Calculated properties

HSEsol gives orthorhombic MoWSeTe3 [Pmn21] a calculated lowest direct bandgap of 1.276 eV and a hole effective mass mh* harmonically averaged over directions of 1.315 mₑ.
optB86b-vdW gives the (010) monoclinic Sc6GeS5 surface [C2/m] (16.5 Å thick film) an average DOS within approximately ±0.2 eV of the Fermi level of 0.536 states/eV per atom.